DFT (LDA) run on GeBi2S2Te2, sheet finished: CBM depth below vacuum = 5.12 eV
DFT-r2SCAN run on GeBiSbTe4, free-standing 2D crystal (remark: doubtful) finished: CBM depth below vacuum = 4.80 eV
revTPSS run on Ge2SSe, free-standing 2D crystal, isotropic in-plane strain of +1.2% finished: CBM depth below vacuum = 3.36 eV
AM05 run on PbS (lead sulfide), free-standing 2D crystal finished: CBM depth below vacuum = 2.71 eV
DFT-PBEsol run on WTe2, sheet, -1.5% uniaxial strain along a shortest lattice vector finished: CBM depth below vacuum = 3.50 eV
HSE06@PBE run on WSe2 (tungsten diselenide), free-standing 2D crystal finished: CBM depth below vacuum = 3.19 eV
DFT (LDA) run on HfSe2, sheet, +1.6% biaxial strain in its plane finished: CBM depth below vacuum = 5.20 eV
DFT-PBEsol run on In5GaS6, free-standing 2D crystal, in the unit cell of In5GaSe6 (remark: doubtful) finished: CBM depth below vacuum = 4.96 eV